DFT-PBEsol gives O diffusion in fcc Au (bulk) (remark: the same calculation in r2SCAN missed its lab check) an overall diffusion activation energy (migration plus any defect formation) of 0.62 eV.
DFT-r2SCAN gives F diffusing along the Cu(111)/TiN(111) CSL interface (N termination) (matched at 4:3 surface cells, rotated by 30°, TiN strained by -2.4% and -2.4%) (remark: this method missed its lab check; an idealized interface) a diffusion activation energy along [-101], including any defect formation of 0.70 eV and a diffusion activation energy along [1-21], including any defect formation of 0.70 eV.
DFT-r2SCAN gives grain-boundary diffusion of O along the Σ11 (113)[1-10] symmetric tilt boundary of fcc Ir (remark: this method missed its lab check) a diffusion activation energy along [1-10], including any defect formation of 1.94 eV, a diffusion activation energy along [33-2], including any defect formation of 2.44 eV, an activation energy in the easiest direction minus the bulk value of -0.92 eV and a Qgb,min − Q_bulk + E_seg of -1.53 eV.
DFT-PBEsol gives Ru GB diffusion in fcc Rh (along the Σ7 (321)[-111] symmetric tilt GB) (remark: the same calculation in r2SCAN missed its lab check) a diffusion activation energy along [-111], including any defect formation of 2.19 eV and a diffusion activation energy along [1-45], including any defect formation of 2.36 eV.
DFT-PBEsol predicts that B diffusion along the Σ17 (530)[001] symmetric tilt grain boundary in bcc W (remark: the same calculation in r2SCAN missed its lab check) has a diffusion activation energy along [001], including any defect formation of 2.77 eV, a diffusion activation energy along [3-50], including any defect formation of 2.98 eV, an activation energy in the easiest direction minus the bulk value of 1.17 eV and a Qgb,min − Q_bulk + E_seg of -2.69 eV.
DFT-r2SCAN predicts that Pd transport along the (10-11)/[1-210] symmetric tilt grain boundary in hexagonal close-packed Ru (remark: this method missed its lab check) has a diffusion activation energy along [1-210], including any defect formation of 3.72 eV, a diffusion activation energy along [10-1-2], including any defect formation of 4.33 eV, an activation energy in the easiest direction minus the bulk value of -1.26 eV and a Qgb,min − Q_bulk + E_seg of -1.40 eV.
DFT-PBEsol predicts that Be diffusion along the coincidence interface of Rh(111) with Ti-terminated TiN(111) (matched at 16:13 surface cells, rotated by 13.9°, TiN strained by -0.4% and -0.4%) (remark: the same calculation in r2SCAN missed its lab check; an idealized interface) has a diffusion activation energy along [-101], including any defect formation of 2.84 eV and a diffusion activation energy along [1-21], including any defect formation of 2.84 eV.